Formula & Case & Theory & Remark & Shift in adsorption energy vs. the clean surface (positive if weaker) [eV] \\
\hline
CH3 adsorbed on Ru(0001) precovered with 1.3 hfac per nm² & 1.59 nm² cell, hfac: hexafluoroacetylacetonate & RPBE//rev-vdW-DF2 & the same calculation in rev-vdW-DF2 missed its lab check on clean surfaces; the clean surface's cell may differ in width & -0.04 \\
atomic H adsorbed on Rh(211) precovered with 11.2 H per nm² & 1.78 nm² cell & RPBE//rev-vdW-DF2 & the same calculation in rev-vdW-DF2 missed its lab check on clean surfaces; the clean surface's cell may differ in width & 0.15 \\
(CH$_{3}$)$_{3}$CNH$_{2}$(ad) on a Mo(110) slab preloaded with 2.3 acac ligands per nm² & 1.75 nm² cell, acac: acetylacetonate & optB88-vdW//rev-vdW-DF2 & the same calculation in rev-vdW-DF2 missed its lab check on clean surfaces; the layer has a lower arrangement that the search missed; the clean surface's cell may differ in width & 0.40 \\
SiH$_{3}$CH$_{3}$* on Ni/Si-terminated NiSi(111) bearing 1.9 pre-adsorbed 1-dimethylamino-2-propoxide (dmap) ligands per nm² & 1.54 nm² cell, dmap: 1-dimethylamino-2-propoxide & r2SCAN+rVV10//rev-vdW-DF2 & the same calculation in rev-vdW-DF2 missed its lab check on clean surfaces; an adsorbed state may be short-lived; the layer has a lower arrangement that the search missed; the clean surface's cell may differ in width & 0.15 \\
CH$_{2}$OH adsorbate on Ir(111) with a preadsorbed Me-amd density of 2.5 nm⁻² & 1.61 nm² cell, Me-amd: N,N'-dimethylacetamidinate & rev-vdW-DF2 & this method missed its lab check on clean surfaces; the clean surface's cell may differ in width & 0.17 \\
TaBr$_{5}$ on the CH$_{3}$-modified TaSi$_{2}$(10$\bar{1}$2) slab (silicon termination, initial CH$_{3}$ surface density 6.5 per nm²) & 1.53 nm² cell & RPBE//rev-vdW-DF2 & the same calculation in rev-vdW-DF2 missed its lab check on clean surfaces; the surface itself rearranges; an adsorbed state may be short-lived; the clean surface was searched harder than the layer; it binds differently on the clean surface & 0.66 \\
SiH3SiH2 adsorbed on Si-terminated CoSi2(111) precovered with 2.7 Me-amd per nm² & 1.49 nm² cell, Me-amd: N,N'-dimethylacetamidinate & RPBE//rev-vdW-DF2 & the same calculation in rev-vdW-DF2 missed its lab check on clean surfaces; the layer rearranges into a higher form than its reference, and a lower one may exist; a bond is so stretched that an adsorbate may be little more than its pieces; the layer has a lower arrangement that the search missed; the clean surface was searched harder than the layer; the clean surface's cell may differ in width & 1.28 \\